Computed values

Calculations on Au5 Co2 Si1 (Pbam) with DFT-LDA (remark: doubtful: it includes the strain energy of another functional's geometry) yield a formation energy from the elements of 0.13 eV/atom.
Calculations on Br3 Rb1 Ti1 (P6_3/mmc) with PET-OMat-S (machine-learned potential) yield an arithmetic mean of the Voigt and Reuss shear moduli of 5.25 GPa, a Young's modulus (Voigt–Reuss–Hill average) of 14.03 GPa, an elastic modulus C11 of 23.95 GPa, an elastic modulus C12 of 9.25 GPa, an elastic modulus C13 of 7.96 GPa and an elastic modulus C33 of 31.27 GPa.